DFT results

formula	space group	case	method	remark	substitutional energy [eV]
SrMg2Bi2	P-1	Na substituting for Sr, 1 in 5	DFT (PBEsol)	-	1.26
MgRh$_{2}$NiC	P4/mmm	Ru-on-Rh substitution, 1 in 12	PET-OMat-S (machine-learned potential)	-	0.61
Fe3Al2Si3	P-1	Sn substituting for Si (6-fold site), 1 in 12	DFT (PBEsol)	-	1.58
CuInTe2	I-42d	Ge substituting for Cu, 1 in 8	hybrid DFT (HSE06)	doubtful: it includes the strain energy of another functional's geometry	2.59
InSb-I	-	Mo-on-In substitution, 1 in 16	DFT (PBEsol)	-	3.04
HfZr$_{4}$Zn$_{3}$	P4/mmm	Ta-on-Zr substitution (next to 4 Hf, 4 Zn and 4 Zr), 1 in 16	PET-OMAD-S (machine-learned potential)	-	0.53
Mg$_{3}$HfIn$_{4}$	C2/m	Pb-on-Mg substitution (next to 4 Hf and 8 In), 1 in 12	MACE-MPA-0 (machine-learned potential)	-	0.58
CsAg$_{3}$F$_{6}$	P1	Cd-on-Ag substitution (site 1 of 3), 1 in 9	SOGGA	doubtful: it includes the strain energy of another functional's geometry	-2.58
wurtzite GaN	P63mc	As substituting for Ga, 1 in 18	DFT (r2SCAN)	-	4.42
α-rhombohedral B	-	Co on a lattice site (7-fold site), 1 in 48	DFT (r2SCAN)	-	1.32
Cd$_{4}$ZnS$_{4}$Te	R3m	Au-on-Cd substitution (site 4 of 4), 1 in 16	r2SCAN+D4	-	2.36
Pt$_{2}$Zn$_{3}$Ge$_{2}$	P6$_{3}$/mmc	Al-on-Zn substitution (9-fold site), 1 in 18	MACE-MPA-0 (machine-learned potential)	-	-0.56